Calculated properties

- Ba3IrO6, slab model of the (010) surface, about 12 Å thick (on the ordered crystal's own axes), with S for the outermost O: HSE06 ionization potential 4.6 eV
- strontium dioxide [C2/c, monoclinic], (010) facet, 7.6 Å film: HSE06 calculated band gap 3.5 eV
- InAl3P2As2 [P3m1]: LDA calculated widest gap near the Fermi level 1.398 eV, calculated gap between filled and empty levels 1.398 eV
- Cs2ReFBr5 [I4mm, tetragonal], (100) facet, 3.7 Å film: PBEsol (remark: not the ground state) electron affinity 4.1 eV
- Fe12GaGe3 [Imm2, orthorhombic]: PBEsol density of states within about 0.4 eV of the Fermi level 0.826 states/eV per atom, spin polarisation near the Fermi level -17.02 %, largest spin moment on one atom 2.096 μB, energy of mixing from Fe3Ge and Fe3Ga in the P63/mmc structure -3.837 meV/atom
- Mg2Ru2P [C2/m, monoclinic], neutral O interstitial defect, 30-atom cell: HSE12s density of states within about 0.4 eV of the Fermi level 0.298 states/eV per atom
- Ba3Y4O9 [R3, rhombohedral], Ta on the Y site (site 4 of 4), 25% Ta: PBEsol lattice constant a 5.931 Å, lattice constant c 25.13 Å, mean distance from the doped site to its 6 nearest neighbours 2.023 Å, change in volume per atom -4.395 %
- Co7Pd4Ni3 [P3m1, trigonal]: PBEsol+SOC density of states within about 0.4 eV of the Fermi level 1.183 states/eV per atom, largest spin moment on one atom 1.809 μB, largest orbital moment on one atom, in size 0.093 μB